monoclinic TeCl₃ [Cm, No. 8] by rVV10 (remark: without LO-TO splitting) => highest Γ-point phonon frequency 294 cm⁻¹
MgCuP [P63mc] by SevenNet-l3i5 (machine-learned potential) (remark: without LO-TO splitting) => highest Γ-point phonon frequency 287 cm⁻¹
orthorhombic gallium indium nitride (GaIn₄N₅) [Imm2, No. 44] by PET-OMat-S+D3(BJ) (machine-learned potential) (remark: without LO-TO splitting) => highest Γ-point phonon frequency 608 cm⁻¹
rhombohedral BaCu₂Al intermetallic [R3̄m, No. 166], [0001] axis strained by +2.25%, remaining dimensions unchanged by DFT-PBEsol (remark: without LO-TO splitting) => highest Γ-point phonon frequency 321 cm⁻¹
InAl3P4 [Amm2], at 3 GPa by DFT-r2SCAN (remark: without LO-TO splitting) => highest Γ-point phonon frequency 456 cm⁻¹
orthorhombic TaWCN [Pmm2, No. 25] by DFT-PBEsol (remark: without LO-TO splitting) => highest Γ-point phonon frequency 686 cm⁻¹
monoclinic MgGeP₂O₈ [C2/m, No. 12] by SevenNet-0 (machine-learned potential) (remark: without LO-TO splitting) => highest Γ-point phonon frequency 1182 cm⁻¹
tetragonal hafnium tin oxide (HfSn₃O₈) [P4̄m2, No. 115] by DFT-PBEsol (remark: without LO-TO splitting) => highest Γ-point phonon frequency 739 cm⁻¹
monoclinic WTlOBr₄ [C2/m, No. 12] by r2SCAN+rVV10 (remark: without LO-TO splitting) => highest Γ-point phonon frequency 458 cm⁻¹
triclinic Zn₃CdGa₂P₂N₈ [P1, No. 1] by DFT-HSE06 (remark: without LO-TO splitting) => highest Γ-point phonon frequency 962 cm⁻¹
orthorhombic MoPt₂ intermetallic [Immm, No. 71], [100] axis strained by -1.5%, remaining dimensions unchanged by DFT-HSE06 (remark: without LO-TO splitting) => highest Γ-point phonon frequency 190 cm⁻¹
cubic cesium sodium zinc fluoride (Cs₂NaZnF₆) [Fm3̄m, No. 225], at p = 8 GPa by DFT-r2SCAN (remark: without LO-TO splitting) => highest Γ-point phonon frequency 462 cm⁻¹
monoclinic AuGeAs₂ [C2/m, No. 12], +0.75% isotropic strain within the (010) plane by DFT-HSE06 (remark: without LO-TO splitting) => highest Γ-point phonon frequency 265 cm⁻¹
ScIn2Ga2N5 [R3m] by MACE-MPA-0 (machine-learned potential) (remark: without LO-TO splitting) => highest Γ-point phonon frequency 643 cm⁻¹
Ba2RhVO6 [Fm-3m] by DFT-PBEsol (remark: without LO-TO splitting) => highest Γ-point phonon frequency 707 cm⁻¹
monoclinic niobium molybdenum silicide (NbMoSi₄) [C2/m, No. 12], at p = 3 GPa by DFT-r2SCAN (remark: without LO-TO splitting) => highest Γ-point phonon frequency 402 cm⁻¹